| Formula | Symmetry | Theory | Result |
|---|---|---|---|
| Au<sub>2</sub>ZnGa<sub>2</sub> | P6<sub>3</sub>/mmc, #194 | r2SCAN meta-GGA | unscreened plasma energy of free electrons 6.64 eV; least unscreened plasma energy over polarisations 5.61 eV; lowest plasmon 10.97 eV; plasmonic quality −ε1/ε2 at 633 nm 0.55; sunlight absorbed by an opaque piece 27 %; daylight through a 10 nm film 21 % |
| Sr<sub>2</sub>Pd<sub>5</sub>Cu<sub>5</sub> | Pmmm, #47 | r2SCAN meta-GGA | unscreened plasma energy of free electrons 4.08 eV; least unscreened plasma energy over polarisations 3.44 eV; lowest plasmon 7.86 eV; plasmonic quality −ε1/ε2 at 633 nm 0.12; sunlight absorbed by an opaque piece 42 %; daylight through a 10 nm film 22 % |
| Y4Au3Sn | Pmm2 | r2SCAN meta-GGA | unscreened plasma energy of free electrons 3.10 eV; least unscreened plasma energy over polarisations 1.43 eV; lowest plasmon 12.80 eV; plasmonic quality −ε1/ε2 at 633 nm 0.25; sunlight absorbed by an opaque piece 44 %; daylight through a 10 nm film 36 % |
| SrCa2Mg2Ga2 | R-3m | r2SCAN meta-GGA | unscreened plasma energy of free electrons 2.17 eV; least unscreened plasma energy over polarisations 2.05 eV; lowest plasmon 10.96 eV; plasmonic quality −ε1/ε2 at 633 nm 0.19; sunlight absorbed by an opaque piece 46 %; daylight through a 10 nm film 25 % |
| Y<sub>2</sub>Pd<sub>3</sub>AuGe<sub>4</sub> | P-4m2, #115 | r2SCAN meta-GGA | unscreened plasma energy of free electrons 5.21 eV; least unscreened plasma energy over polarisations 4.74 eV; lowest plasmon 14.82 eV; plasmonic quality −ε1/ε2 at 633 nm 0.41; sunlight absorbed by an opaque piece 40 %; daylight through a 10 nm film 38 % |
| NbPS | Immm, #71 | r2SCAN meta-GGA | unscreened plasma energy of free electrons 2.75 eV; least unscreened plasma energy over polarisations 1.74 eV; lowest plasmon 21.23 eV; sunlight absorbed by an opaque piece 55 %; daylight through a 10 nm film 29 %; width of hyperbolic range 0.16 eV |
| Ta3Al5 | Cmmm | r2SCAN meta-GGA | unscreened plasma energy of free electrons 4.47 eV; least unscreened plasma energy over polarisations 4.20 eV; lowest plasmon 18.98 eV; plasmonic quality −ε1/ε2 at 633 nm 0.10; sunlight absorbed by an opaque piece 39 %; daylight through a 10 nm film 24 % |
| B2 LuCd | - | r2SCAN meta-GGA | unscreened plasma energy of free electrons 5.10 eV; lowest plasmon 12.85 eV; plasmonic quality −ε1/ε2 at 633 nm 0.12; sunlight absorbed by an opaque piece 44 %; daylight through a 10 nm film 29 %; mean interband ε2 from 800 to 2500 nm 13 |
| Ba<sub>2</sub>Pt<sub>4</sub>AuAs<sub>3</sub> | P-4m2, #115 | r2SCAN meta-GGA | unscreened plasma energy of free electrons 3.91 eV; least unscreened plasma energy over polarisations 2.68 eV; lowest plasmon 12.47 eV; sunlight absorbed by an opaque piece 49 %; daylight through a 10 nm film 30 %; width of hyperbolic range 0.00 eV |
| NbVCAs | P-3m1 | r2SCAN meta-GGA | unscreened plasma energy of free electrons 4.35 eV; least unscreened plasma energy over polarisations 4.11 eV; lowest plasmon 21.14 eV; plasmonic quality −ε1/ε2 at 633 nm 0.08; sunlight absorbed by an opaque piece 43 %; daylight through a 10 nm film 24 % |
| Sc<sub>4</sub>RhZn | F-43m, #216 | r2SCAN meta-GGA | unscreened plasma energy of free electrons 1.22 eV; lowest plasmon 12.63 eV; sunlight absorbed by an opaque piece 42 %; daylight through a 10 nm film 20 %; mean interband ε2 from 800 to 2500 nm 39 |
| BaNiSi | P2<sub>1</sub>3, #198 | r2SCAN meta-GGA | unscreened plasma energy of free electrons 2.16 eV; lowest plasmon 11.66 eV; sunlight absorbed by an opaque piece 49 %; daylight through a 10 nm film 23 %; mean interband ε2 from 800 to 2500 nm 23 |
| Y<sub>6</sub>As<sub>2</sub>PS<sub>3</sub> | C2/m, #12 | r2SCAN meta-GGA | unscreened plasma energy of free electrons 4.61 eV; least unscreened plasma energy over polarisations 4.33 eV; lowest plasmon 1.79 eV; width of clear window above plasmon 0.33 eV; sunlight absorbed by an opaque piece 48 %; daylight through a 10 nm film 79 % |
| SrMg<sub>3</sub>Ga<sub>2</sub> | C2/m, #12 | r2SCAN meta-GGA | unscreened plasma energy of free electrons 3.81 eV; least unscreened plasma energy over polarisations 2.76 eV; lowest plasmon 11.54 eV; plasmonic quality −ε1/ε2 at 633 nm 0.16; sunlight absorbed by an opaque piece 38 %; daylight through a 10 nm film 20 % |
| ScRhPdAl | F-43m | r2SCAN meta-GGA | unscreened plasma energy of free electrons 5.61 eV; lowest plasmon 13.76 eV; plasmonic quality −ε1/ε2 at 633 nm 0.44; sunlight absorbed by an opaque piece 43 %; daylight through a 10 nm film 46 %; mean interband ε2 from 800 to 2500 nm 18 |
| BaCa<sub>2</sub>Zn<sub>2</sub>Ge<sub>2</sub> | R-3m, #166 | r2SCAN meta-GGA | unscreened plasma energy of free electrons 2.93 eV; least unscreened plasma energy over polarisations 1.16 eV; lowest plasmon 11.81 eV; sunlight absorbed by an opaque piece 54 %; daylight through a 10 nm film 24 %; width of hyperbolic range 0.39 eV |